First-principles data

compound  space group  case  method  calculated largest spacing between adjacent energy levels near the Fermi level [eV]  calculated energy separation between the highest filled and lowest empty states [eV]
ordered Hf0.75Zr0.25O2  I-42m, #121  Zr_{Hf}[0] (4-fold site), supercell size: 24 atoms  DFT-r2SCAN  4.926  4.926